Simulation summary

## AgSeF$_{5}$ (space group Cc, monoclinic), electrons
HSE06 + spin-orbit coupling results
Seebeck coefficient at 900 K (doping 1e+18 per cm³): -734 μV/K
Seebeck coefficient at 900 K (doping 1e+19 per cm³): -536 μV/K
Seebeck coefficient at 900 K (doping 1e+20 per cm³): -339 μV/K
Seebeck coefficient at 900 K (doping 1e+21 per cm³): -152 μV/K